wurtzite gallium(III) nitride, vacancy-As pair (V_Ga–As_N), net spin 1 μB at charge 0 and 0 μB at charge -1 / HISS (remark: the same atoms are lower as another defect; it has rearranged away from the named sites; one charge is never the lowest (negative U); this method missed its lab check) / (0/1-) thermodynamic transition level above the valence band edge: 3.16 eV / (0/1-) thermodynamic transition level below the conduction band edge: 0.90 eV
Ru(0001)-p(2×2)-O (θ = 1/4, hcp sites), C atom (in C7H5O2Ru; bonded to O and Ru, and to 3 Ru of the surface; one of 2 alike) of reacted RuCpEt(CO)2 (split into C7H5O2Ru (on Ru) and C2H5 (on Ru)), coverage 0.99 per nm² / r2SCAN+rVV10 (remark: other products may be lower) / carbon–oxygen bond length: 1.24 Å / carbon–ruthenium bond length: 1.95 Å / shortest C–Ru bond length to the surface: 2.16 Å / longest C–Ru bond length to the surface: 2.21 Å / height z (z = 0 at the top heavy atom of the adsorbate-free surface): 0.4 Å
gas-phase dissociation SnMe3(NHMe) → SnMe2(NHMe) + CH3 / ωB97M-V//ωB97X-D3(BJ) (remark: not checked against measurements) / BDE(0 K): 2.86 eV
TaN (space group Fm-3m) / PBEsol (remark: in r2SCAN the structure is unstable, or nearly so, even before it's strained) / a-axis length: 4.377 Å [experiment: a = 4.385 Å (NaCl type, prepared at high pressure)]
amorphous Al2O3 with 7.2×10¹⁴ OH/cm², reaction [C4H11O3Si]* + Mo(CO)6 → [C4H11O3Si]Mo(CO)5* + CO at a full inhibitor layer of butyltrihydroxysilane (bound by Si(nBu)(OH)3 + OH* → SiC4H11O3* + H2O; 3.6 per nm²), less one molecule per cell,, 1.11 nm² cell, gas at 10 Pa / transition-state theory on r2SCAN+rVV10 (remark: not checked against measurements; one patch of a glass that a learned potential made; the reference layer relaxed to a lower form; the slab has a lower form; with estimated vibrations) / Arrhenius activation energy of the reaction from the adsorbed state at 250 °C: 1.38 eV / log10 of the forward prefactor in s⁻¹ at 250 °C, with the adsorbed state as the initial state: 12.6 / base-10 logarithm of the unimolecular rate constant from the adsorbed state in s⁻¹ at 250 °C: -0.7 / log10 of the backward rate constant (s⁻¹) at 250 °C: 7.6 / log10 of the reactive sticking probability at 250 °C: -11.3
Si (silicon) (space group No. 227), ordered Ga-for-Si substitution (1 per 16 Si sites), neutral Si15Ga cell of symmetry F-43m, in tension along [111], other stresses relaxed / r2SCAN / interatomic distance for the most elongated Si–Si neighbor pair under 12.5% tensile strain: 2.609 Å / interatomic distance for the most elongated Si–Si neighbor pair under 15% tensile strain: 2.683 Å / interatomic distance for the most elongated Si–Si neighbor pair under 17.5% tensile strain: 2.769 Å / interatomic distance for the most elongated Si–Si neighbor pair under 20% tensile strain: 2.870 Å / interatomic distance for the most elongated Si–Si neighbor pair under 22.5% tensile strain: 2.985 Å
Cu(111) (clean surface), bis(cyclopentadienyl)ruthenium adsorbed on a full inhibitor layer of butanethiol (bound by BuSH → C4H9S* + ½ H2; 6.1 per nm²), less one molecule per cell,, 1.48 nm² cell / transition-state theory on optB88-vdW//r2SCAN+rVV10 (remark: not checked against measurements; with estimated vibrations) / Ea(molecular desorption, 250 °C) in the Arrhenius rate law: 0.36 eV / log10[k_des,mol (s⁻¹)] at 150 °C: 12.0 / log10[k_des,mol (s⁻¹)] at 250 °C: 12.8
Al3Sc (scandium trialuminide), (223) surface plane, L12 structure, unreconstructed, vicinal to (111), second lowest-energy edge termination in PBEsol at midway chemical potentials, whose least coordinated atom is Al with 7 neighbours, with 0.33 fewer Sc atoms per period than the crystal and its terraces would have / r2SCAN+rVV10 on rescaled PBEsol geometries (remark: not checked against measurements) / surface energy γ (chemical potentials midway between the pure elements' limits): 1.70 J m⁻²
first transition state in the aqueous cleavage of the Si-Si bond of Si(SiH3)2(OH)-SiH3 (a cluster model of silicon) by OH⁻ with N(CH3)4⁺, 3 further explicit waters, etchant at 1 mol/L, its parts already together, associative path; at this point: Si-O forms / B3LYP-D4/C-PCM / Si–Si distance to the leaving group: 2.378 Å / imaginary frequency magnitude: 77 cm-1 / silicon–oxygen separation along the forming bond: 2.487 Å / angle between the forming bond and the leaving-group bond: 179 °
perovskite SrHfO3 with 1 Mg for Hf and 2 Nb for Hf in 8 formula units, lowest arrangement found, stress-free, space group P-1, pseudocubic axes a ≤ b ≤ c / PBEsol on r2SCAN+rVV10 geometries (remark: not checked against measurements) / average niobium Born charge along a: 7.08 e / mean niobium dynamical effective charge along the b axis: 6.53 e / average Born effective charge of Nb along the c axis: 6.54 e / average hafnium Born charge along a: 5.82 e / mean hafnium dynamical effective charge along the b axis: 5.86 e / average Born effective charge of Hf along the c axis: 5.85 e
cubic intermetallic BaPt2 (space group No. 227), r2SCAN structure / r2SCAN + Boltzmann transport with a constant mean free path (remark: not checked against measurements) / transverse orbital magnetoresistance ratio averaged over three axes for field times mean free path of 100 T nm: 1.5 % / transverse orbital magnetoresistance ratio averaged over three axes for field times mean free path of 1000 T nm: 80 % / longitudinal Lorentz-force magnetoresistance Δρ/ρ0 (three-axis mean, B × mean free path = 100 T nm): 0.59 % / longitudinal Lorentz-force magnetoresistance Δρ/ρ0 (three-axis mean, B × mean free path = 1000 T nm): 20 %
(0001) surface of β-Si3N4 bearing 6.0 NH2 and 6.0 NH per square nanometer, band of the rock of CH3 bonded to N (the highest in wavenumber of 4 such; 2 modes per cell) at the reacting site after the step N-H* + HfCp(NMe2)3 → N-Hf(C5H5)(NMe2)2* + HNMe2, 1.5 nm² cell / PBEsol (remark: not checked against measurements; the product may have lower forms; rough, from few k-points) / IR intensity per cell summed over both in-plane directions: 84 km/mol
(101)-oriented α-cristobalite SiO2 with a single-silanol surface concentration of 4.9 × 10¹⁴ cm⁻², surface O atom (bonded to Si, and to Al of the adsorbate; 0.3 Å below the adsorbate-free surface's top heavy atom) beside the adsorbed product of the step O-H* + AlEt3 → O-AlEt2* + C2H6, coverage 0.61 per nm² / r2SCAN+rVV10 (remark: the product may have lower forms) / oxygen–silicon bond length: 1.59 Å / oxygen–aluminum bond distance to the adsorbate: 1.75 Å
freestanding (110)-oriented HfO2 thin film 8 cation layers thick, cut from the ferroelectric orthorhombic Pca2_1 phase, polar axis c, with 3 HF taken up on each face per 36 Å² cell / r2SCAN+rVV10 (remark: not checked against measurements; sensitive to the arrangement of H; the k-mesh can miss a band edge) / ionization energy averaged over both surfaces: 7.91 eV / mean of the top- and bottom-surface EAs: 2.85 eV / calculated E_gap (counting any surface states): 5.06 eV
isolated neutral Cl–Os atom pair, lowest electronic state found, spin-unrestricted / scalar-relativistic r2SCAN / number of unpaired electrons (nα − nβ) at r = 1.3 Å: 1 / number of unpaired electrons (nα − nβ) at r = 1.4 Å: 1 / number of unpaired electrons (nα − nβ) at r = 1.5 Å: 3 / number of unpaired electrons (nα − nβ) at r = 1.6 Å: 3 / number of unpaired electrons (nα − nβ) at r = 1.8 Å: 3 / number of unpaired electrons (nα − nβ) at r = 2 Å: 3
gaseous Ru(iPrCp), name: (isopropylcyclopentadienyl)ruthenium / B2GP-PLYP-D3(BJ)//ωB97X-D3(BJ) / ΔEel(doublet → quartet): 0.52 eV
Ga2O3 in the amorphous phase, O atom (bonded to 3 Ga at 1.85 to 1.92 Å), defect-free, quenched sample 1 / r2SCAN with semicore states (remark: such values missed their lab check; a learned potential made the glass) / ¹⁷O quadrupole coupling constant (C_Q): 5.02 MHz
In2O3 in the amorphous phase, In atom (bonded to 6 O; 3.58 Å from the defect) at interstitial H (charge -1; as H on metal; nearest metals In at 1.9 Å, In at 2.0 Å, In at 2.8 Å, In at 2.8 Å and In at 3.3 Å) / r2SCAN (remark: such values missed their lab check, which had only other elements; a learned potential made the glass; usually not the lowest form at this charge) / C_Q(¹¹⁵In): 245 MHz / EFG tensor asymmetry: 0.77
gas-phase electron–SO(OH)2 collision process yielding the S(OH)2⁺ fragment ion, a neutral O atom and 2 free electrons, parent molecule: sulfurous acid / B2GP-PLYP-D3(BJ)//ωB97X-D3(BJ) (remark: not checked against measurements) / thermochemical reaction threshold ΔE(0 K): 13.61 eV
gaseous GaMe(nBu), name: butyl(methyl)gallium / B2GP-PLYP-D3(BJ)//ωB97X-D3(BJ) (remark: not checked against measurements) / IP_vert: 6.62 eV / IE_ad: 5.53 eV / vertical electron affinity (VEA): 0.48 eV / AEA: 1.00 eV / vertical electron detachment energy of the anion: 1.29 eV
gas-phase reaction Sb(OH) → Sb + OH / a collision-limit estimate on r2SCAN-D4//PBE0-D3(BJ) (remark: not checked against measurements) / maximum possible log10 k∞ at 200 °C, k∞ in s⁻¹: -17.8 / maximum possible log10 k∞ at 300 °C, k∞ in s⁻¹: -12.0 / maximum possible log10 k∞ at 400 °C, k∞ in s⁻¹: -8.0
second intermediate in the aqueous cleavage of the Si-O bond of Si(OH)3-OH by NH3, 3 further explicit waters, etchant at 1 mol/L, associative path; at this point: adduct / ωB97M-V/SMD//B3LYP-D4 / Wiberg bond order between the central Si and the leaving O: 0.42 / IAO atomic charge at the Si centre: 1.86 e / charge of the departing O atom in the intrinsic atomic orbital basis: -0.72 e / Wiberg bond index of the newly formed Si–N bond: 0.45
gaseous Al(CH3CH(CH3)O)Cl2 / PBE0-D3(BJ) / dipole moment μ: 2.24 D / E(HOMO): -8.49 eV / calculated HOMO-LUMO gap: 7.48 eV / zero-point energy (ZPE): 268.0 kJ/mol / absolute entropy at 298 K and standard pressure: 407 J/(mol K)
aqueous [Sn(C2H3N3)(OH)(H2O)2]⁺, seesaw, singlet, ligand bound by 1 ring N, protonated at ring N; ligand, in any protonation state: 1,2,4-triazole / ωB97M-V/SMD//B3LYP-D4 with 12 explicit outer waters / summed IAO partial charge of the outer waters: 0.08 e
amorphous 1:1:4 indium-gallium-zinc oxide, Ga atom (bonded to 4 O; 3.92 Å from the defect) at an O vacancy (charge 0; the missing O was bonded to 1 In, 1 Ga and 1 Zn; nearest metals Ga at 1.4 Å, In at 1.8 Å, Zn at 2.5 Å, In at 3.5 Å and In at 3.5 Å) / LAK on r2SCAN geometries (remark: such values missed their lab check; a learned potential made the glass; the sign means little, as η is near 1) / ⁷¹Ga C_Q: 12.0 MHz
zinc-blende SiGe, silicon–germanium divacancy (V_Si–V_Ge), an ordered alloy, in its lowest form at each charge / r2SCAN (remark: the spin is unsure; not checked against measurements) / defect relaxation volume in charge state -2 at EF = E_VBM: -27.0 Å^3 / charge-state -2 relaxation volume, Fermi level pinned to the conduction band edge: -21.4 Å^3 / dE_f/dε_∥ ((001) biaxial strain, tension positive, charge state -2, EF = E_VBM): 185 meV/% / rate of change of the formation energy with uniaxial-stress tensile strain along [110], q = -2, Fermi energy at the valence band edge, lowest value over orientations: 68 meV/% / maximum strain derivative of the defect formation energy over orientations, uniaxial tension along [110], charge state -2, Fermi level at the VBM: 111 meV/%
MgAl2O4 spinel (space group Fd-3m), Cr on Al's site, with the pure elements as reservoirs / rev-vdW-DF2 with HSE06 band edges (remark: not checked against measurements) / formation energy (EF = Eg/2): 2.76 eV / lowest-formation-energy charge state at midgap: 0.00 e
oxygen interstitial in low-density a-InGaZnO4 with a density of 5.53 g cm⁻³, charge -2, as an oxide ion, with O bonded to In at 2.05 Å, In at 2.06 Å, In at 2.10 Å / r2SCAN (remark: a learned potential made the glass) / highest harmonic vibrational frequency of the defect atoms (host fixed): 607 cm-1 / AIM charge q(O) of that atom: -1.24 e
an O vacancy near the interface of amorphous HfO2 on amorphous In2O3, 6.5 Å into the amorphous In2O3 from interface 1, at a site bonded to 4 In, Fermi level at the VBM of amorphous In2O3, against O2 molecules / r2SCAN (remark: one site in one model; a charge may be bound only by the small cell; not checked against measurements) / formation energy, charge state +1: 2.15 eV
gas-phase proton-transfer reaction HfI4 + N2H4 → Hf(NH2NH)I3 + HI / r2SCAN-D4//ωB97X-D3(BJ) (remark: the same calculation in ωB97M-V missed its lab check on activation energies; the saddle lies below the separated products) / singlet TS enthalpy relative to isolated reactants (T = 298 K): -24.7 kJ/mol
gaseous ZrCpH2, name: (cyclopentadienyl)dihydridozirconium / ωB97M-V without VV10//ωB97X-D3(BJ) / μ: 2.28 D
single Ti atom adsorbed on graphene, unreacted with the surface / rev-vdW-DF2 (remark: the same calculation in r2SCAN+rVV10 missed its lab check) / single-atom adsorption strength relative to the gas-phase atom (higher = more strongly bound): 1.78 eV